{"compound": "silicon", "system": "Pd_i center, neutral charge state", "method": "r2SCAN + T-matrix and Boltzmann transport", "remark": "this method missed its lab check; rough, as an atom is too loosely held to be harmonic", "phononic thermal conductivity at room temperature with 1 × 10¹⁷ defects per cubic centimeter [W/m-K]": 163, "phononic thermal conductivity at room temperature with 1 × 10¹⁸ defects per cubic centimeter [W/m-K]": 156, "kL (300 K, defect conc. 1e19 cm⁻³) [W/m-K]": 128, "kph (300 K, defect conc. 1e20 cm⁻³) [W/m-K]": 61.6, "phonon thermal conductivity at room temperature and a defect density of 1 × 10²¹ cm⁻³ [W/m-K]": 15.6}
{"compound": "zinc-blende AlP", "space_group": "F-43m", "system": "B on P's site, neutral, 2 unpaired electrons, 1e20 defects/cm³", "method": "HSE06 (partly with r2SCAN force constants) + T-matrix and Boltzmann transport", "remark": "the same calculation in r2SCAN missed its lab check; leaves out scattering by the defect's spin or reorientation; rough, as its electronic state depends on the k-points; rough, as an atom is too loosely held to be harmonic", "κ_lat at room temperature with boundary scattering (L = 20 nm) [W/m-K]": 10.8, "κ_lat at room temperature with boundary scattering (L = 100 nm) [W/m-K]": 20.3, "κ_lat at room temperature with boundary scattering (L = 1000 nm) [W/m-K]": 28.6}
{"compound": "4H-silicon carbide", "system": "Fe_Si center, 4H structure, defect on Si_h with net charge +2 and 2 unpaired electrons, carrier scattering not included, 1e20 defects per cm³, mean over crystal directions", "method": "r2SCAN + T-matrix and Boltzmann transport", "remark": "this method missed its lab check on dopants that give free carriers; the defect's scattering is probably a little low; leaves out scattering by the defect's spin or reorientation", "κ_lat at room temperature with boundary scattering (L = 20 nm) [W/m-K]": 24.4, "κ_lat at room temperature with boundary scattering (L = 100 nm) [W/m-K]": 52.4, "κ_lat at room temperature with boundary scattering (L = 1000 nm) [W/m-K]": 106}
{"compound": "indium gallium zinc oxide", "space_group": "R3m, no. 160", "system": "Au_In center, ordered structure, neutral defects, concentration 1 × 10²⁰ cm⁻³, directionally averaged", "method": "r2SCAN + T-matrix and Boltzmann transport", "remark": "this method missed its lab check; the real, disordered material conducts heat much less well", "κ_lat at room temperature with boundary scattering (L = 20 nm) [W/m-K]": 5.12, "κ_lat at room temperature with boundary scattering (L = 100 nm) [W/m-K]": 8.72, "κ_lat at room temperature with boundary scattering (L = 1000 nm) [W/m-K]": 14.4}